Simulation summary

compound	symmetry	system	theory	lowest zone-centre optic mode frequency (negative when imaginary) [cm^-1]
Hf₂KS₆Y	Amm2	-	MACE-MPA-0 (machine-learned potential)	-67.37
AsGaIn₂Sb₂	P3m1	under 3 GPa pressure	DFT (LDA)	29.83